Formula; Symmetry; Theory; Specific heat at constant volume at 298 K [J/g·K]
Mg6SeS5; C2/m; r2SCAN meta-GGA; 0.706
ZnGaAlS4; I-4; r2SCAN meta-GGA; 0.523
Nb2Co2InSb; I-42d; r2SCAN meta-GGA; 0.256
PbCl2-type ThS2; -; r2SCAN meta-GGA; 0.233
α-V2O5; -; r2SCAN+rVV10; 0.680
YBO2Se; Cmc21; r2SCAN meta-GGA; 0.415
MgPtTeO6; P-31c; r2SCAN meta-GGA; 0.360
post-perovskite NaZnF3; Cmcm; r2SCAN meta-GGA; 0.756